Calculated properties

## Zn on Ga's site with added H near the interface of Al2O3 on cation-terminated In0.5Ga0.5As(001), 3.4 Å into the In0.5Ga0.5As from interface 1, the upper cation-terminated (001) face of In0.5Ga0.5As against Al2O3
r²SCAN results
remark: one site in one model; this method missed its lab check
As-H bond distance, charge state 0: 1.520 Å
ω$_e$ of the As-H stretch, charge state 0: 2106 cm-1
anharmonic As–H stretch-mode frequency at charge state 0: 2048 cm-1
harmonic vibrational frequency of the As-D stretch, charge 0: 1500 cm-1
anharmonic fundamental As–²H stretch wavenumber, charge state 0: 1468 cm-1